crystal; method; remark; binding energy (positive if they attract) (between neutral defects) [eV]
Hf on Mo's site beside a vacancy of Se in free-standing monolayer 2H-MoSe2; rev-vdW-DF2; not checked against measurements; 0.19
free-standing monolayer 2H-WS2 with V replacing W beside a missing S atom; rev-vdW-DF2; not checked against measurements; 0.05
Re on Mo's site beside O on S's site in free-standing monolayer 2H-MoS2; HSE; not checked against measurements; -0.10
double selenium vacancy on adjacent sites of one atomic plane in suspended monolayer 2H-WSe2; HSE; not checked against measurements; 0.03